Task: estimate the GGA-PBEsol result for a (001) surface slab of FeCoNi (about 11 Å thick (on the ordered crystal's own axes), with Al for the outermost Fe).
Answer: net magnetic moment μ 1.20 Bohr magnetons per atom

Task: estimate the r²SCAN result for Fe5Pt4Pd in P2/m.
Answer: net magnetic moment μ 1.77 Bohr magnetons per atom

Task: estimate the GGA-PBEsol result for SrMn$_2$SiGe in Cmcm (remark: doubtful: it relaxed to a cell whose proportions differ from the given one's by over 8%).
Answer: net magnetic moment μ 0.79 Bohr magnetons per atom

Task: estimate the HSE result for the (11-20) surface plane of CoOsF$_6$ in R-3 (13.0 Å film).
Answer: net magnetic moment μ 0.62 Bohr magnetons per atom

Task: estimate the r²SCAN result for the (001) surface plane of EuCoO$_3$ in Pnma (10.5 Å film).
Answer: net magnetic moment μ 1.62 Bohr magnetons per atom

Q: What does r²SCAN give for the (100) surface plane of TaCo$_5$ in Cmmm (7.1 Å film)?
A: The net magnetic moment μ is 1.21 Bohr magnetons per atom.

Task: estimate the GGA-PBEsol result for the (100) surface plane of RhCo in I4$_1$/amd (3.6 Å film).
Answer: net magnetic moment μ 1.44 Bohr magnetons per atom

Q: What does HSE12s give for WCo2Ni in I-4m2?
A: The net magnetic moment μ is 0.88 Bohr magnetons per atom.

Q: What does optPBE-vdW give for the (010) surface plane of Mg$_2$FeGa$_3$ in Cmcm (8.5 Å film)?
A: The net magnetic moment μ is 0.30 Bohr magnetons per atom.

Q: What does HSE give for ZrMn$_3$In$_6$ in Pm?
A: The net magnetic moment μ is 1.26 Bohr magnetons per atom.

Q: What does LDA give for the (100) surface plane of La$_3$Mn$_2$N$_5$ in Immm (5.4 Å film) (remark: not the ground state)?
A: The net magnetic moment μ is 0.40 Bohr magnetons per atom.

Task: estimate the r²SCAN result for Re$_8$CrFeSi$_6$ in I-42m.
Answer: net magnetic moment μ 0.17 Bohr magnetons per atom